Crystal; Space group; Method; Remark; Result; observed
S4TeZr; Pmn21; r2SCAN+rVV10; -; "hole density of states mass 1.5 m_e; effective density of valence states at 300 K 4.8e+19 per cm³; distance to the next valence band 0.00 eV"; -
C8H4Cl12CuN6; P-1; r2SCAN+rVV10; -; electron mass (at 13° from [10−1]) 42 m_e; -
CuLa2Pd3Sb4; P-4m2; DFT-r2SCAN; -; "permittivity at 633 nm (ε1) 3.8; permittivity at 633 nm (ε2) 18"; -
AuMg5Pd2; Pbam; DFT-r2SCAN; -; "mean Bader charge (Mg) 1.52 e; mean Bader charge (Pd) -2.47 e; mean Bader charge (Au) -2.68 e"; -
antifluorite K2S; -; r2SCAN+rVV10; -; "mean Bader basin volume (K) 23.8 Å³; mean Bader basin volume (S) 46.9 Å³"; -
As2AuGe; I-42d; DFT-r2SCAN; -; "reflectance (450 nm) 34 %; reflectance (550 nm) 37 %; reflectance (633 nm) 43 %; reflectance (650 nm) 45 %"; -
beta-AgI; -; r2SCAN+rVV10 shifted to the HSE06 gap; -; "refractive index at long wavelengths 2.14; electronic permittivity 4.59; refractive index at 589 nm 2.26; birefringence at long wavelengths 0.010; birefringence at 589 nm 0.010; onset of direct absorption at 1 per μm 2.56 eV"; refractive index 2.22 (wurtzite), electronic permittivity 4.2 (β (wurtzite)), size of the birefringence 0.01 (iodyrite, single crystal, at 589 nm)
In4LaSc5; P4/mmm; DFT-r2SCAN; metallic, and in good metals electrons carry most of the heat; "bulk over shear modulus 2.07; longitudinal sound speed 4.11 km/s; transverse sound speed 2.23 km/s; mean sound speed 2.49 km/s; Debye temperature 257 K; minimum lattice thermal conductivity 0.58 W/(m K)"; -
AgBaBr3; C2/m; r2SCAN+rVV10; -; "hole mass (along b) 0.63 m_e; hole mass (at 14° from [101]) 2.1 m_e; hole mass (at 32° from the normal to the ab plane) 4.5 m_e"; -
Ba2BePuS5; Cmc21; r2SCAN+rVV10; -; "energy above hull 45 meV/atom; cohesive energy 5.00 eV/atom; density 5.02 g/cm³; formation energy with spin-orbit coupling -1.964 eV/atom"; -
MgMoSn4; I4/mcm; DFT-r2SCAN; -; "states at the Fermi level per eV per atom of its element (Mo 4d) 1.95; states at the Fermi level per eV per atom of its element (Sn 5s) 0.055; states at the Fermi level per eV per atom of its element (Sn 5p) 0.50"; -
WFe4Ni15; P4/mmm; DFT-r2SCAN; -; "states at Fermi level with spin-orbit coupling 0.59 per eV per atom; cohesive energy with spin-orbit coupling 4.81 eV/atom"; -
C7H6ClNO; P21/c; r2SCAN+rVV10; -; "mean Bader charge (C) 0.10 e; mean Bader charge (H) 0.17 e; mean Bader charge (O) -0.77 e; mean Bader charge (N) -0.67 e; mean Bader charge (Cl) -0.26 e"; -
BaCoSn; P4/nmm; r2SCAN+rVV10; -; largest spin moment within a sphere 1.82 μB; -
AuGa4Rh5; P4/mmm; DFT-r2SCAN; -; resistivity times mean free path along worst axis 28.8 ×10⁻¹⁶ Ω m²; -
C15H12BrFN2O4; P1; r2SCAN+rVV10; -; formation energy -0.12 eV per atom; -